Compound & Symmetry & Case & Theory & Remark & Result \\
\hline
V2C & Pnma & (301) surface & r2SCAN meta-GGA & - & E$_{vac}$ − E$_F$ 4.49 eV \\
monoclinic Sc$_5$GeSe$_5$ & C2/m & (20-1)-oriented surface & r2SCAN meta-GGA & - & surface energy per unit area 0.61 J m⁻² \\
monoclinic Al$_3$AsSe$_2$S & Cm & - & r²SCAN+rVV10 & - & net magnetization 0.00 Bohr magnetons per atom \\
Ir4Ga8Si & Cmce & - & HSE06 hybrid DFT & - & calculated E$_g$ (direct) 0.77 eV \\
orthorhombic Ga$_2$MgGeN$_4$ & Pmn2$_1$ & (010)-oriented surface & r2SCAN meta-GGA & - & surface energy per unit area 1.82 J m⁻² \\
monoclinic V$_2$Ti$_2$O$_9$ & C2/c & - & Meep, on r²SCAN+U with the gap of HSE06 & - & WGP ER (λ = 248 nm) 49.3 dB; optical transmission through the wire-grid polarizer (WGP) at 248 nm 40 % \\
TaWSi4 & P4/mmm & (211) surface & r2SCAN meta-GGA & - & E$_{vac}$ − E$_F$ 4.56 eV \\
orthorhombic AlZnON & Pmc2$_1$ & - & r²SCANh, of the electrons alone, at long wavelengths & - & birefringence 0.068; refractive index (RI) 1.999 \\
TiNbVO6 & Pc & - & r2SCAN meta-GGA & without LO-TO splitting & top zone-centre optical mode 811 cm⁻¹ \\
TiPd5Hg2 & P4/mmm & - & r2SCAN meta-GGA & - & shear modulus 54 GPa; Young's modulus E 144 GPa \\
orthorhombic RuReB$_4$ & Pmma & - & r2SCAN meta-GGA & - & mass density 10.22 g cm⁻³; decomposition energy (negative if stable) 8 meV/atom; atomisation energy per atom 6.83 eV per atom; DOS at E$_F$ 0.16 per eV per atom \\
monoclinic gallium(III) arsenate (GaAsO$_4$) & P2$_1$/c & - & r²SCAN, quasi-harmonic to first order & - & r2SCAN-calculated average linear thermal expansivity at T = 300 K 6.8 ppm/°C; r2SCAN average linear TEC in the range 300–1000 K 8.6 ppm/°C; Grüneisen γ (300 K, r²SCAN) 1.38; constant-volume thermal pressure coefficient at 300 K from the r2SCAN functional 4.18 MPa/K \\
rhombohedral IrAlSe$_3$ & R-3 & - & r²SCAN+rVV10 & - & net magnetization 0.00 Bohr magnetons per atom \\
orthorhombic mercury(II) metavanadate (HgV$_2$O$_6$) & Pbcn & - & r²SCAN+U & - & K$_0$ 126 GPa \\
monoclinic LiK$_2$AsO$_4$ & P2$_1$/c & - & GGA-PBEsol & - & calculated energy gap 3.77 eV \\
rhombohedral YAlB$_2$O$_6$ & R-3 & - & r2SCAN meta-GGA & - & mass density 3.98 g cm⁻³; decomposition energy (negative if stable) 17 meV/atom; atomisation energy per atom 6.88 eV per atom \\
monoclinic Al$_2$GaCa$_3$KGe$_3$O$_{14}$ & Cm & - & HSE06 hybrid DFT & - & calculated energy gap 5.27 eV \\
orthorhombic rhodium(III) oxide hydroxide (RhO(OH)) & Pnma & no spin & r²SCAN+U & - & volume per atom 8.7 Å³ per atom \\
rhombohedral BeMgNF & R-3m & - & HSE06 hybrid DFT & - & calculated energy gap 5.34 eV \\
SnBi8Se & R-3m & - & r²SCAN+rVV10 & - & lowest optical phonon frequency at Γ -86 cm⁻¹; highest zone-centre vibrational wavenumber excluding the longitudinal-optical (LO) shift 119 cm⁻¹ \\
C15 Co$_2$Lu & - & (100)-oriented surface & r2SCAN meta-GGA & - & surface energy per unit area 1.90 J m⁻² \\
cubic Ni$_3$CoH$_8$ & Pm-3m & - & r2SCAN meta-GGA & - & K$_0$ 180 GPa \\
cubic ordered Ba$_{0.75}$Sr$_{0.25}$HfO$_3$ & Im-3m & - & r2SCAN meta-GGA & - & net magnetization 0.00 Bohr magnetons per atom \\
triclinic Al$_5$Mg$_6$CsTe$_{14}$ & P1 & - & r²SCANh & - & volume per atom 34.2 Å³ per atom \\